r²SCAN+rVV10 predicts that PtNi2Ga (space group I-4m2) has a D(E) averaged from about 0.2 eV below to about 0.2 eV above EF of 1.268 states/eV per atom and an average electron speed at the Fermi level of 2.170 10⁵ m/s.
PET-OMAD-S (machine-learned potential) gives Nb7Co6 mu phase (at 12 GPa) a V/N of 13 Å3/atom.
GGA-PBEsol gives chalcopyrite ZnSiAs2 (space group I-42d) (-1.2% biaxial strain in the (110) plane) an E_strain of 3.234 meV atom⁻¹ and an avg. in-plane stress (+ = tension) of -1.940 GPa.
WC predicts that Ti6Ge2Pt (space group P-62m) has a V/N of 16 Å3/atom.
MACE-MPA-0 (machine-learned potential) predicts that RbNa2Bi (space group Pmmn) has a polycrystalline shear modulus in the Voigt-Reuss-Hill approximation of 7.42 GPa, a Hill-averaged Young's modulus of 18.79 GPa, an E − E(Fm-3m) of -14.02 meV atom⁻¹, a Poisson's ratio (Hill) of 0.266, a speed of sound (longitudinal, polycrystalline) of 2.514 km s⁻¹ and a polycrystalline shear wave velocity of 1.419 km s⁻¹.
HSE06 predicts that Mg3Hg4Se2Te5 (space group R3m) (-0.8% uniaxial strain along [0001]) has a theoretical Eg (direct) of 0.591 eV, an E_strain of 0.361 meV atom⁻¹ and a σ (uniaxial, tension positive) of -0.436 GPa.
GGA-PBEsol predicts that InF3 (space group R-3c) (-1.5% biaxial strain in the (0001) plane) has an E_strain of 1.093 meV atom⁻¹ and an avg. in-plane stress (+ = tension) of -0.262 GPa.
EAM (force field) predicts that Co2Pt3Ni2 (space group I4mm) (+1.2% uniaxial strain along [110]) has an E_strain of 0.552 meV atom⁻¹ and a σ (uniaxial, tension positive) of 1.179 GPa.